Crystal, Symmetry, System, Functional, Computed bandgap energy [eV], experimental value
tetragonal BaTiO3, No. 99, structure from r2SCAN relaxation, G0W0@PBE, 3.39, band gap 3.1 eV (single crystal)